According to r2SCAN+rVV10, a single Cl adatom on clean α-Al₂O₃(0001) (remark: this method missed its lab check on barriers; may depend on the cell and k-mesh) has a ΔE_hop, easy direction of 1.012 eV. At the DFT-PBEsol level, an individual Au atom on the (110) surface of Ta (remark: the same calculation in r2SCAN+rVV10 missed its lab check on barriers) shows a ΔE_hop, easy direction of 0.418 eV. According to DFT-PBEsol, a single Cu adatom on Ru(0001) with Sb in a quarter of its top layer (remark: not checked against measurements; the added element's arrangement is assumed) has a ΔE_hop, easy direction of 0.580 eV and an energy barrier for the exchange mechanism with a surface atom of 1.050 eV. According to r2SCAN+rVV10, an isolated Ru adatom on clean β-Si₃N₄(0001) (remark: this method missed its lab check on barriers; a lower route may have been missed; assumes that the spin changes freely along the path; the surface is metastable, as it has a lower form) has a ΔE_hop, easy direction of 2.339 eV. According to r2SCAN+rVV10, a single Cu adatom on uncoated GaN(10-10) (remark: this method missed its lab check on barriers; a lower route may have been missed) has a ΔE_hop, easy direction of 0.708 eV and an activation energy for adatom hopping in the second easiest direction of 1.284 eV. At the DFT-PBEsol level, a single Cu adatom on Ti(0001) under 1.5% of biaxial compression (remark: not checked against measurements; the program warned about an electronic state) shows a ΔE_hop, easy direction of 0.029 eV. According to DFT-PBEsol, a Rh self-adatom on Rh(111) with 25 at.% Ni in the outermost layer (remark: not checked against measurements; functionals disagree on its spin; the added element's arrangement is assumed) has a ΔE_hop, easy direction of 0.261 eV. At the DFT-PBEsol level, a single N adatom on uncoated AlN(10-10) (remark: the same calculation in r2SCAN+rVV10 missed its lab check on barriers; assumes that the spin changes freely along the path) shows a ΔE_hop, easy direction of 2.101 eV. At the DFT-PBEsol level, a single Cu adatom on Ir(111) with a quarter monolayer of Cl (remark: not checked against measurements; the adatom is metastable, as it's lower once it enters or rearranges the surface; it may sink or react before it hops; it has partly or wholly broken a bond of the surface; the added element's arrangement is assumed) shows a ΔE_hop, easy direction of 0.466 eV. According to DFT-PBEsol, a lone indium adatom on the graphene surface (remark: the same calculation in r2SCAN+rVV10 missed its lab check on barriers) has a ΔE_hop, easy direction of 0.102 eV. At the RPBE level, one Au adatom on a bare (010)-oriented NiSi surface (Pnma cell with its shortest axis along b) (remark: the same calculation in r2SCAN+rVV10 missed its lab check on barriers; the thin slab distorts; the surface is metastable, as it has a lower form) shows a ΔE_hop, easy direction of 0.108 eV and an activation energy for adatom hopping in the second easiest direction of 1.040 eV. According to RPBE, an individual Sb atom on the (111) surface of Cu (remark: the same calculation in r2SCAN+rVV10 missed its lab check on barriers) has a ΔE_hop, easy direction of 0.040 eV. According to RPBE, a single Mo adatom on W(110) with Ni in a quarter of its top layer (remark: not checked against measurements; the added element's arrangement is assumed) has a ΔE_hop, easy direction of 1.083 eV and an energy barrier for the exchange mechanism with a surface atom of 1.328 eV. At the rev-vdW-DF2 level, one Ge adatom on pristine θ-TaN(0001) with Ta termination (remark: the same calculation in r2SCAN+rVV10 missed its lab check on barriers) shows a ΔE_hop, easy direction of 0.349 eV. At the RPBE level, a single Ru adatom on Mo(110) with Ag in a quarter of its top layer (remark: not checked against measurements; the adatom is metastable, as it's lower once it enters or rearranges the surface; the added element's arrangement is assumed) shows a ΔE_hop, easy direction of 1.687 eV and an energy barrier for the exchange mechanism with a surface atom of 1.115 eV. According to rev-vdW-DF2, an isolated Al adatom on clean β-Mo₂N(001) (remark: the same calculation in r2SCAN+rVV10 missed its lab check on barriers) has a ΔE_hop, easy direction of 0.819 eV.